Task: estimate the r²SCAN result for NiAs-type IrSn (P63/mmc).
Answer: electron-phonon resistivity at 300 K 9.8 μΩ·cm

Q: What does r²SCAN give for tetragonal KCo2P2 (I4/mmm)?
A: The electron-phonon resistivity at 300 K is 17.7 μΩ·cm.